I4/m Nb5Se4(110)/R-3c Al2O3(01-12) interface, lattice match 2 | r2SCAN+rVV10 with HSE06 band edges (remark: this method failed a lab check: a barrier's change between two metals on one substrate) | electron barrier: 3.64 eV | hole barrier: 4.55 eV
P4/mbm V3B2(201)/F-43m CdS(110) interface | r2SCAN+rVV10 with HSE06 band edges (remark: this method failed a lab check: a barrier's change between two metals on one substrate) | electron barrier: -0.168 eV | hole barrier: 2.28 eV
Fm-3m TiN(100)/Fm-3m K2O(111) interface | r2SCAN+rVV10 with HSE06 band edges (remark: this method failed a lab check: a barrier's change between two metals on one substrate) | electron barrier: 2.36 eV | hole barrier: 0.850 eV
Pm-3n Nb3Au(110)/Pnma Na2S5(011) interface, lattice match 2 | r2SCAN+rVV10 with HSE06 band edges (remark: this method failed a lab check: a barrier's change between two metals on one substrate) | electron barrier: 1.94 eV | hole barrier: 0.838 eV
Pt(001)/corundum-structured In2O3(0001) interface | r2SCAN+rVV10 with HSE06 band edges | electron barrier: 0.0693 eV
Pmmn RuB2(110)/Ibam SiS2(110) interface | r2SCAN+rVV10 with HSE06 band edges (remark: this method failed a lab check: a barrier's change between two metals on one substrate) | electron barrier: 1.15 eV | hole barrier: 2.73 eV
Sn(100)/ZnF2(110) interface | r2SCAN+rVV10 with HSE06 band edges | electron barrier: 0.983 eV
Fm-3m TiN(100)/Fm-3m Cs2PbCl6(100) interface | r2SCAN+rVV10 with HSE06 band edges (remark: this method failed a lab check: a barrier's change between two metals on one substrate) | electron barrier: 0.541 eV | hole barrier: 1.88 eV
C2/m NbTe2(10-1)/C2221 Y3TaO7(010) interface | r2SCAN+rVV10 with HSE06 band edges (remark: this method failed a lab check: a barrier's change between two metals on one substrate) | electron barrier: 1.67 eV | hole barrier: 3.40 eV
Pnma IrGe(001)/P4/nmm WO3(001) interface | r2SCAN+rVV10 with HSE06 band edges (remark: this method failed a lab check: a barrier's change between two metals on one substrate) | electron barrier: -0.390 eV | hole barrier: 2.05 eV
monolayer BiOI on As(01-12) | r2SCAN+rVV10 with HSE06 band edges (remark: this method failed a lab check: a barrier's change between two contacts, against spectra) | electron barrier: -0.209 eV | hole barrier: 2.26 eV
Pm-3m LuMg(100)/Fm-3m CrN(100) interface | r2SCAN+rVV10 with HSE06 band edges (remark: this method failed a lab check: a barrier's change between two metals on one substrate) | electron barrier: 0.553 eV | hole barrier: 1.07 eV
Im-3m Ta(100)/P21/c ZrO2(11-1) interface | r2SCAN+rVV10 with HSE06 band edges (remark: this method failed a lab check: a barrier's change between two metals on one substrate) | electron barrier: 0.993 eV | hole barrier: 4.21 eV
Cu(001)/β-gallia-structured Ga2O3(100) interface | r2SCAN+rVV10 with HSE06 band edges | electron barrier: 0.478 eV [observed: Cu on Ga2O3 (β): Schottky barrier for electrons = 1.32 eV (film, 1.6e+18 carriers per cm³, n-type, sputtered contact on PLD epilayer, ideality factor 1.03, I-V)]
ML WSSe (Se side down) contacted by CoSi2(111) | r2SCAN+rVV10 with HSE06 band edges (remark: this method failed a lab check: a barrier's change between two contacts, against spectra) | electron barrier: 1.66 eV | hole barrier: 0.265 eV
InAlAs2(110)/VSi2 interface | r2SCAN with HSE06 band edges (remark: this method failed a lab check: a barrier's change between two contacts on one III–V crystal; this method failed a lab check: a barrier's change between two nitrides or other such compounds on Si or Ge) | electron barrier: 0.534 eV | hole barrier: 0.826 eV
Ir(111)/anatase-structured TiO2(101) interface | r2SCAN+rVV10 with HSE06 band edges | electron barrier: 0.477 eV
I4/mmm In(101)/F-43m ZnSe(110) interface | r2SCAN+rVV10 with HSE06 band edges (remark: this method failed a lab check: a barrier's change between two metals on one substrate) | electron barrier: 0.987 eV | hole barrier: 1.35 eV [observed: In on ZnSe: Schottky barrier for electrons = 0.91 eV (300 K, n-type)]
Si(001)/BaGe6 interface | r2SCAN with HSE06 band edges | electron barrier: 0.588 eV | hole barrier: 0.531 eV
Pm-3m CoGa(110)/P2/c GdTaO4(001) interface, lattice match 3 | r2SCAN+rVV10 with HSE06 band edges (remark: this method failed a lab check: a barrier's change between two metals on one substrate; 4f levels left out) | electron barrier: 1.30 eV | hole barrier: 4.30 eV
Si(110)/Mg interface | r2SCAN with HSE06 band edges (remark: this method failed a lab check: a barrier's change between two contacts on one III–V crystal; this method failed a lab check: a barrier's change between two nitrides or other such compounds on Si or Ge) | electron barrier: 0.478 eV | hole barrier: 0.641 eV [observed: Mg on Si: Schottky barrier for electrons = 0.4 eV (300 K, n-type, approximate), Schottky barrier for holes = 0.56 eV (single crystal, (111) face, p-type, C-V)]
ML MoSi2N4 contacted by ZrSiS | r2SCAN+rVV10 with HSE06 band edges (remark: this method failed a lab check: a barrier's change between two contacts, against spectra) | electron barrier: 1.27 eV | hole barrier: 1.11 eV
Pnma Co2Si(001) on Fm-3m HfO2(111) | r2SCAN+rVV10 with HSE06 band edges (remark: this method failed a lab check: a barrier's change between two metals on one substrate) | electron barrier: 1.97 eV | hole barrier: 3.46 eV
P-6m2 NbN(10-10)/Ia-3 Lu2O3(110) interface | r2SCAN+rVV10 with HSE06 band edges (remark: this method failed a lab check: a barrier's change between two metals on one substrate) | electron barrier: 2.27 eV | hole barrier: 3.44 eV